First-principles data

Q: What does r²SCAN give for LiVNBr (space group P$\bar{6}$m2) (external pressure of 4 GPa)?
A: The total magnetic moment per atom is 0.25 Bohr magnetons per atom.